According to r2SCAN+rVV10, CaYPt2P2 (#187) has an energy of formation of -1.38 eV/atom.
At the phonons alone in PBEsol, at 300 K level, SrNiH3 (#221) shows a mean free path of electrons at 300 K of 32.5 nm.
According to r²SCAN, KNa2B3O6 (P1) has a density of 2.47 g/cm³, an energy above competing phases of 22 meV/atom and a cohesive energy of 5.64 eV/atom.
At the r2SCAN+rVV10, harmonic level, NaZr2H3O3 (#160) (element: Na) shows a lowest optical phonon at Γ (negative if imaginary) by r2SCAN of 93 cm⁻¹, a highest phonon at Γ without the LO shift by r2SCAN of 1460 cm⁻¹, a lowest phonon among the waves that double the cell (negative if imaginary) by r2SCAN of -58 cm⁻¹, a most imaginary phonon (negative, or 0 if there is none) by r2SCAN of -58 cm⁻¹ and a top of the phonon spectrum by r2SCAN of 1496 cm⁻¹.
At the r2SCAN, of the electrons alone, at long wavelengths level, Lu2AgCuTe4 (#81) shows a birefringence of 0.149 and a refractive index of 3.215.
According to r²SCAN, GaSn2Br4Cl (#140) has a net moment of 0.00 μB/atom.
At the r2SCAN+rVV10 level, MgSc2Te2Br4 (#12) shows a net moment of 0.00 μB/atom.
At the r²SCAN level, K2AcNb2O7 (I4/mmm) shows a net moment of 0.00 μB/atom.
According to harmonic phonons (r2SCAN+U, with PBEsol+U's Born charges), LiCoF4 (#14) has a lowest optical phonon at Γ (negative if imaginary) by r2SCAN+U of 62 cm⁻¹, a highest phonon at Γ without the LO shift by r2SCAN+U of 596 cm⁻¹, a lowest phonon among the waves that double the cell (negative if imaginary) by r2SCAN+U of 67 cm⁻¹, a most imaginary phonon (negative, or 0 if there is none) by r2SCAN+U of 0 cm⁻¹, a top of the phonon spectrum by r2SCAN+U of 667 cm⁻¹ and a mean phonon frequency by r2SCAN+U of 302 cm⁻¹.
At the HSE level, Rb2YInF6 (#225) shows a theoretical least direct gap of 4.39 eV.
At the r2SCAN with independent particles and HSE06's gap, where absorption reaches 1 per μm level, ScTa2O2N3 (#63) (remark: by direct transitions alone, 0.08 eV above the indirect gap) shows a photon energy at which absorption reaches 1 per μm of 2.62 eV.
According to G0W0@r2SCAN (with r2SCAN's spin-orbit coupling added), RbBeP (#194) has a theoretical least direct gap by G0W0 with spin-orbit coupling of 2.15 eV and a theoretical excess of the least direct gap over the band gap by G0W0 with spin-orbit coupling of 0.00 eV.
At the r²SCAN level, Dy3AgGeS7 (P63) shows an electronic permittivity of 7.14, a lowest optical vibration at Γ of 32 cm⁻¹, a highest vibration at Γ, with the longitudinal shift of 440 cm⁻¹ and a mean frequency of the polar vibrations of 133 cm⁻¹.
At the r²SCAN level, Sr2IrH6 (#225) shows a theoretical band gap of 0.00 eV.
At the r²SCAN level, BaCu3TeS2 (#40) shows an energy of formation of -0.79 eV/atom.
At the HSE level, BiAl(BO3)2 (#5) shows a volume of 14.3 Å³/atom.
According to GGA-PBE, LiIn3 (P63/mmc) has an energy of formation of -0.14 eV/atom.
At the HSE06 (with r2SCAN's spin-orbit coupling added) level, SnSbSF3 (#1) (gap: HSE06, wavelength: 589, thickness: 500) shows a theoretical band gap with spin-orbit coupling of 3.29 eV and a theoretical excess of the least direct gap over the band gap with spin-orbit coupling of 0.07 eV.
According to an independent-particle absorption spectrum (r2SCAN+rVV10, shifted to HSE06's gap), beta-caesium tin iodide has a limiting solar efficiency of a film 100 nm thick of 14.7 %, a birefringence at 589 nm of 0.082, a refractive index at 589 nm of 3.07 and a theoretical height of the onset of absorption above the band gap of 0.15 eV.
According to Boltzmann equation in PET-MAD, on a structure that the potential relaxed and DFT didn't, HgPbAs6P8 (#62) (temperature: 300) has a mean lattice thermal conductivity at 300 K by the Boltzmann equation in a learned potential of 0.90 W/(m K), a lattice thermal conductivity in its best direction at 300 K by the Boltzmann equation in a learned potential of 1.98 W/(m K), a lattice thermal conductivity in its worst direction at 300 K by the Boltzmann equation in a learned potential of 0.33 W/(m K), a ratio of the best direction's lattice thermal conductivity to the worst's at 300 K by the Boltzmann equation in a learned potential of 6.00, a mean lattice thermal conductivity with one isotope of each element at 300 K by the Boltzmann equation in a learned potential of 0.90 W/(m K) and a mean width of the phonons, as a share of their frequency, at 300 K by the Boltzmann equation in a learned potential of 1.9 %.
At the r²SCAN level, RaPb2Cl6 (P-3m1) shows an electronic permittivity of 3.71.
According to GGA-PBEsol, AgOsO3 (#227) has an energy of formation of -0.68 eV/atom.
According to r2SCAN+rVV10, Rb3Sb2Cl9 (#164) has a quadrupole coupling of ¹²¹Sb of 2.17 mm/s.
According to r2SCAN+rVV10, TaNb2Te4 (#11) has a theoretical band gap of 0.00 eV.